First-principles data

- AlN(10-10), with one NH2 on each top Al and one H on each top N, C atom (in C2H5Zn; bonded to 3 H and C) of the adsorbed product of the step N-H* + ZnEt2 → N-ZnEt* + C2H6, coverage 1.08 per nm²: r2SCAN+rVV10 (remark: the product may have lower forms) shortest bond length C-H 1.09 Å, longest bond length C-H 1.10 Å, bond length C-C 1.53 Å, height above the adsorbate-free surface's top heavy atom 2.9 Å
- ZnO(10-10) (wurtzite, clean surface), C atom (bonded to 3 H and O) of intact adsorbed MeOH, surface coverage 0.75 nm⁻²: r2SCAN+rVV10 shortest bond length C-H 1.09 Å, longest bond length C-H 1.10 Å, bond length C-O 1.44 Å, height above the adsorbate-free surface's top heavy atom 2.4 Å
- bare Pd(111) surface, C atom (bonded to 3 H and C; one of 2 alike) of intact adsorbed acetylacetone (enol), surface coverage 0.95 nm⁻²: r2SCAN+rVV10 shortest bond length C-H 1.09 Å, longest bond length C-H 1.10 Å, bond length C-C 1.51 Å, height above the adsorbate-free surface's top heavy atom 2.9 Å
- bare Ta(110) surface, C atom (in C2H5N; bonded to 2 H and N, and to 2 Ta of the surface) of reacted SiMe2(NMe2)2 (split into C4H12NSi (on Ta), C2H5N (on Ta) and H (on Ta)), surface coverage 0.81 nm⁻²: r2SCAN+rVV10 (remark: other products may be lower) shortest bond length C-H 1.10 Å, longest bond length C-H 1.14 Å, bond length C-N 1.47 Å, shortest bond length C-Ta (to the surface) 2.21 Å, longest bond length C-Ta (to the surface) 2.41 Å, height above the adsorbate-free surface's top heavy atom 1.7 Å
- bare W(110) surface, C atom (in C4H10O2P; bonded to 2 H, C and P) of reacted BuPO3H2 (split into C4H10O2P (on W) and OH (on W)), surface coverage 0.67 nm⁻²: r2SCAN+rVV10 (remark: other products may be lower) shortest bond length C-H 1.09 Å, longest bond length C-H 1.10 Å, bond length C-C 1.53 Å, bond length C-P 1.82 Å, height above the adsorbate-free surface's top heavy atom 3.8 Å